First-principles data

Ta3SnS8, sheet by GGA-PBEsol → mean nearest-neighbour distance 2.471 Å, thickness excluding van der Waals radii 2.897 Å, lattice constant a 7.060 Å, average Ta-site bond length (6 nearest neighbors) 2.468 Å
Ti4Ru5Ni (P4/mmm), -1% biaxial strain in the (110) plane by GGA-PBEsol → net magnetic moment μ 0.1 μ_B/atom
CsCl-type MnHg (Pm-3m), +3% biaxial strain in the (111) plane by r2SCAN+rVV10 → N(E) within ~0.4 eV of EF 0.477 states/eV per atom, maximum atom-resolved spin moment 4.213 μ_B; vs observed: unstrained MnHg (Pm-3m): ordered moment = 3.7 μB (powder, for Mn, neutron diffraction)
HfTiNb2Si4 (Pm), +0.75% (100) biaxial strain by rev-vdW-DF2 → theoretical Eg 0.0 eV